Calculated properties

CaHf2W2S6 in No. 123, using the BaHf2W2S6 cell parameters
functional: revPBE
density of states within about 0.4 eV of the Fermi energy: 0.297 states/eV per atom